Simulation summary

Si, Ga-Sn pair (Ga_Si–Sn_Si), charge 0, spin 1/2, about C3v symmetry, nucleus: Sn with 3 Si at 2.53 Å and 1 Ga at 2.66 Å, part of the defect and with the most spin; r²SCAN on HSE06 geometries (remark: probably depends on the cell's size); local spin population from Voronoi analysis 0.150 electrons